formula; symmetry; case; functional; remark; result
Ni2AuSn4; #166; neutral Ni self-interstitial, 28-atom host supercell; SCAN; -; density of states N(E) averaged over approximately E_F ± 0.4 eV 0.351 states/eV per atom
CdZn2Se3; #157; (10-10) surface, thickness t = 12.2 Å; DFT-r2SCAN; -; surface energy σ 0.33 J/m2
Ta2W2O11; #166; free-standing 2D crystal, 1-layer slab; HSE06+D3(BJ); -; E_vac − E_VBM 10.07 eV
TiRu3Al2; P4/mmm; (110) surface, 8.5 Å film; DFT (LDA); -; work function 4.68 eV
Cs3RbAg2P2; #6; neutral P vacancy defect (9-fold site), 32-atom cell, μ_i = μ_i(pure element); r²SCAN+D4+SOC; doubtful; energy of formation 3.07 eV
Zn5S3Se2; #44; (010) surface, thickness t = 9.7 Å; HLE16; -; CBM depth below vacuum 4.12 eV
Cs3ClBr2; P-3m1; -; DFT-PBEsol; -; lowest zone-center optical phonon frequency (negative if imaginary) 38.13 cm^-1
Cs2BiF6; #164; (10-10) surface, thickness t = 22.4 Å; PET-MAD-S 1.6 (machine-learned potential); -; surface energy σ 0.20 J/m2
HfTiNi2; -; (11-20) film, about 8 Å thick (on the ordered crystal's own axes), with Co for the outermost Ni; DFT-PBEsol; -; "mean nearest-neighbour (NN) spacing 2.394 Å; distance between the outermost atomic planes 6.175 Å; substituent–host nearest-neighbor distance in the film 2.357 Å"
RbGd2CuS4; #63; Lu substituting for Gd, x_Lu = 25%; DFT-HSE06; -; "computed largest E_g near the Fermi energy 1.645 eV; computed electronic gap between occupied and empty levels 1.645 eV; cell spin magnetic moment 21 Bohr magnetons; largest single-site spin moment (m_max) 7.007 Bohr magnetons"
ZrSn3TeS7; #6; -; HSE06+D3(BJ); doubtful: it includes the strain energy of another functional's geometry; ΔH_f -0.78 eV/atom
AuAg15In4; P4/mmm; -; r²SCAN+D3(BJ)-ATM+SOC; -; density of states N(E) averaged over approximately E_F ± 0.4 eV 0.292 states/eV per atom